Computed values

Crystal; Space group; Case; Functional; Result
Sc6As2Te3Se; C2/m, monoclinic; -; LDA; mean density of states in a window of roughly ±0.4 eV centred on E_F 0.527 states/eV per atom
InGa3PAs3; R3m; (11-20) surface, 8.1 Å film; HSEsol+SOC; electron affinity χ 3.80 eV
Cd2Hg2Te3S; P1, triclinic; -; HSE06; enthalpy of mixing ΔH_mix from the I-42d end members CdHgS2 and CdHgTe2 17.13 meV atom⁻¹
TaWS4; Pmmn, orthorhombic; 2D sheet, 2-layer; rev-vdW-DF2; mean density of states in a window of roughly ±0.2 eV centred on E_F 0.402 states/eV per atom